Calculated properties

| Compound | Symmetry | Case | Method | Remark | E_vac − EF [eV] |
|---|---|---|---|---|---|
| PdCu8 | - | (100)-oriented film, approx. thickness: 12 Å, orientation: {110} (parent cubic basis), substitution: Ag for outermost Cu | WC | - | 4.1 |
| K2NbCl2Br4 | C2/m | (0 0 1) surface plane, 11.8-Å-thick slab | TM | - | 4.2 |
| Ta2Cr | I4/mmm | (0 0 1) surface plane, 19.3-Å-thick slab | r²SCAN+rVV10 | - | 4.3 |
| GaSF | - | Br on the S site in a sheet, 1/12 substitution | DFT-PBEsol | doubtful | 3.3 |
| LaRhGe2 | Cmcm | (0 0 1) surface plane, 6.5-Å-thick slab | HISS | - | 4.0 |
| MgPt2Al | I4/mmm | (1 0 0) surface plane, 8.2-Å-thick slab | vdW-DF3-opt2 | - | 4.7 |
| ZrReSe4 | - | sheet | DFT-HSE06 | - | 5.5 |
| Ti8In | I4/mmm | (1 0 0) surface plane, 4.4-Å-thick slab | DFT-r2SCAN | - | 3.4 |
| NbIrIn | P-62m | (10-10) surface plane, 6.7-Å-thick slab | DFT-r2SCAN | - | 4.4 |
| Hf2Rh6C | Fm-3m | (1 1 1) surface plane, 18.3-Å-thick slab | DFT-HSE06 | - | 5.1 |
| Rh3GeBi2 | Cmc2_1 | (1 0 0) surface plane, 5.8-Å-thick slab | DFT-PBEsol | - | 4.2 |
| Ag5BiTe6 | C2/m | (010) surface, 18.6 Å film | SCAN+rVV10 | - | 4.9 |
| AgAuS2 | C2/m | (0 1 0) surface plane, 7.2-Å-thick slab | DFT (LDA) | - | 4.7 |
| LaScPt2Zn | I-4m2 | (100) surface, 8.1 Å film | rev-vdW-DF2 | - | 3.7 |
| CaZrP | P4/nmm | (100) surface, 14.4 Å film | DFT-PBEsol | - | 3.4 |
| AuCuIn | I4/mmm | (001) surface, 20.4 Å film | rMS-RPBEl | - | 4.1 |